[r2SCAN meta-GGA] Au2 La1 N2 Th1 [P4mm]: enthalpy of formation = -1.21 eV atom⁻¹
[r2SCAN+rVV10] anti-Th3P4-type La4Bi3: magnetic moment per atom = 0.37 μB/atom